DFT results

Q: What does HSE06 give for CuMgCa in Pbcm, orthorhombic (remark: doubtful: it includes the strain energy of another functional's geometry)?
A: The E_f is -0.1 eV/atom.

Q: What does r2SCAN+D3(BJ) give for a 2D sheet of Mo2WS5Te in Cm, monoclinic (3 layers) (remark: doubtful: the gap is so narrow that the bands may be crossed or inverted)?
A: The computed bandgap energy is 0.1 eV.

Task: estimate the PBEsol result for K6O2Se in P-31m, trigonal.
Answer: CBM effective mass 0.36 m₀

Q: What does PBEsol give for a Li-for-Al substitution (Li_Al) in alpha-AlTi3C2 (1 in 8)?
A: The substitution energy E_sub is 1.7 eV.

Task: estimate the PBEsol result for a (0001)-cut slab of AlCo2Ge2 (about 9 Å thick (on the ordered crystal's own axes)).
Answer: unit-cell edge length a 4.029 Å, mean nearest-neighbour distance 2.371 Å and thickness t measured between outermost atomic centres 7.899 Å

Task: estimate the PBEsol result for the (100) surface of Nb2RuSi2 in P4/mbm (12.1 Å film).
Answer: electron work function 4.4 eV

Q: What does HSEsol give for a neutral V vacancy (site 3 of 3) in V3Cr3Mn2 in Pmmm (32-atom cell)?
A: The electronic DOS in a window of about ±0.4 eV centered on the Fermi energy is 0.542 states/eV per atom.

Task: estimate the r2SCAN-L result for AuIrTi4 in P4/mmm, tetragonal.
Answer: electronic DOS in a window of about ±0.4 eV centered on the Fermi energy 0.579 states/eV per atom

Task: estimate the r2SCAN result for a Mg-for-Ca substitution (Mg_Ca) in AuCaSrN in P2_1/m, monoclinic (1 in 8).
Answer: substitution energy E_sub 0.5 eV

Task: estimate the HSE06+D3(BJ) result for a neutral S interstitial (S_i) in TaZr3S8 in R-3m, rhombohedral (24-atom cell).
Answer: electronic DOS in a window of about ±0.4 eV centered on the Fermi energy 0.277 states/eV per atom

Task: estimate the HSE06 result for a neutral Ag-on-In antisite defect (Ag_In) (10-fold site) in In8Ag4Sr in C2/m, monoclinic (26-atom cell).
Answer: electronic DOS in a window of about ±0.4 eV centered on the Fermi energy 0.276 states/eV per atom

Task: estimate the PBEsol result for a RuTa8(110) slab in I4/mmm, tetragonal (20.7 Å film).
Answer: electronic DOS in a window of about ±0.2 eV centered on the Fermi energy 0.994 states/eV per atom

Task: estimate the PBEsol result for a Ru-for-Co substitution (Ru_Co) in CoFeMn6 in P4/mmm, tetragonal (1 in 4) (remark: doubtful).
Answer: unit-cell edge length a 4.950 Å, unit cell dimension c 3.462 Å, mean dopant–neighbour distance over the 12 closest atoms 2.513 Å and relative change in volume per atom 1.430 %

Q: What does PBEsol give for a Tl2BeGeTe4(001) slab in I-42m, tetragonal (13.1 Å film)?
A: The surface energy is 0.6 J/m^2.

Task: estimate the HSE06 result for a Ni2PdCo(110) slab in P4/mmm, tetragonal (5.4 Å film) (remark: doubtful: the run may have ended in a false, metastable or unconverged electronic or spin state).
Answer: electron work function 4.5 eV

Task: estimate the r2SCAN result for a Zn-for-Al substitution (Zn_Al) in AlRuZr in P31m, trigonal (1 in 9).
Answer: unit-cell edge length a 7.291 Å, unit cell dimension c 3.314 Å, mean dopant–neighbour distance over the 4 closest atoms 2.667 Å and relative change in volume per atom -0.236 %